DFT results

crystal; space group; case; method; strain-induced change in total energy [meV per atom]; half-trace of the in-plane stress tensor (compression negative) [GPa]
In2STe; Fmmm, No. 69; under biaxial strain of +1% in the (100) plane; PET-MAD-S 1.6 (machine-learned potential); 0.729; 0.372
Fe6Ga2C; P4/mmm; -1.2% biaxial strain in the (100) plane; PET-OMat-S (machine-learned potential); 3.178; -3.849